Computed values

formula & symmetry & measured & method & remark & result \\
\hline
Ca₆SnGeO₂ & Fm-3m & - & DFT-LDA & doubtful: it includes the strain energy of another functional's geometry & ΔE_mix vs. Pm-3m Ca₃SnO and Pm-3m Ca₃GeO 4.685 meV per atom \\
hexagonal InGaO₃ & - & InGaO3 (β-Ga2O3 type, C2/m): band gap = 3.3 eV (approximate) & WC & - & calculated largest gap near EF 1.452 eV; calculated HOMO-LUMO gap 1.452 eV \\